First-principles data

Calculations on monoclinic Sn<sub>3</sub>Cu<sub>3</sub>ZnSiP<sub>8</sub> (C2) with DFT (r2SCAN) yield a calculated density of 4.500 g cm⁻³, an average nearest-neighbor distance ⟨d<sub>NN</sub>⟩ of 2.312 Å, an a of 7.706 Å, a b-axis length of 11.03 Å, a c of 7.713 Å and a conventional unit cell angle β of 90.68 deg.